DFT results

| formula | symmetry | case | functional | remark | ν_res for phonon scattering [THz] |
|---|---|---|---|---|---|
| 3C-SiC | F-43m | H on the C site, neutral, off-center H, 1 unpaired electron | PBEsol (partly with r2SCAN force constants) + T-matrix | not checked against measurements; leaves out scattering by the defect's spin or reorientation; from a small supercell, whose images affect the defect strongly | 4.7 |